| Formula | Space group | System | Functional | Density of states within about 0.2 eV of the Fermi level [states/eV per atom] | Mean Fermi velocity [10⁵ m/s] | Energy relative to the unstrained cell [meV/atom] | Uniaxial stress, positive in tension [GPa] |
|---|---|---|---|---|---|---|---|
| cubic Cu$_3$Pt | Pm$\bar{3}$m | +2% strain applied along the [110] axis | HSE06 | 0.283 | 8.414 | 2.164 | 2.467 |